Q: What does HSE06 on r2SCAN geometries give for a Ga atom (neighbours O at 1.79, 1.87 and 1.87 Å; nearest metal Zn at 2.76 Å; 1.72 Å from the defect) with the most spin in its sphere at an O vacancy (charge +1; the missing O was bonded to 2 Ga and 1 Zn; nearest metals Ga at 1.7 Å, Zn at 1.9 Å, In at 2.8 Å, Ga at 2.8 Å and In at 3.4 Å) in amorphous InGaZnO4 (remark: not checked against measurements; a learned potential made the glass; this method's Ga and In couplings were 30 to 70% too small in two measured radicals; the isotropic part lacks core polarization; this form is never the stable one in HSE06)?
A: The isotropic ⁶⁹Ga hyperfine coupling is 1516 MHz, the principal ⁶⁹Ga hyperfine value (smallest in size) is 1439 MHz, the principal ⁶⁹Ga hyperfine value (middle in size) is 1440 MHz and the principal ⁶⁹Ga hyperfine value (largest in size) is 1668 MHz.

Q: What does HSE06 on r2SCAN geometries give for a Ga atom (neighbours O at 1.81, 1.85, 1.85 and 1.87 Å; nearest metal Ga at 2.90 Å; 4.75 Å from the defect) at an O vacancy holding one H (charge 0; as H on metal; the missing O was bonded to 3 Ga; nearest metals Ga at 1.7 Å, Ga at 1.8 Å, Ga at 2.1 Å, Ga at 3.4 Å and Ga at 3.4 Å) in amorphous Ga2O3 (remark: not checked against measurements; a learned potential made the glass; this method's Ga and In couplings were 30 to 70% too small in two measured radicals; the isotropic part lacks core polarization; this form is never the stable one in HSE06)?
A: The isotropic ⁶⁹Ga hyperfine coupling is 35.3 MHz, the principal ⁶⁹Ga hyperfine value (smallest in size) is 33.3 MHz, the principal ⁶⁹Ga hyperfine value (middle in size) is 33.4 MHz and the principal ⁶⁹Ga hyperfine value (largest in size) is 39.2 MHz.